Zn5Se4Te (space group Imm2) | GGA-PBEsol | mean atomic volume 23 Å³/atom
W2Ag2CuAl3 (space group P4mm) | rMS-RPBEl | mean atomic volume 15 Å³/atom
CaClI (space group C2/m), at p = 0.5 GPa | HSE06+D3 | mean atomic volume 34 Å³/atom
AlGa2NO7 (space group Cm) | GGA-PBEsol | mean atomic volume 11 Å³/atom